Computed values

Mo2CaGe2C in No. 123, neutral molybdenum vacancy, 24-atom cell by HSE06 → density of states within about 0.4 eV of the Fermi level 0.397 states/eV per atom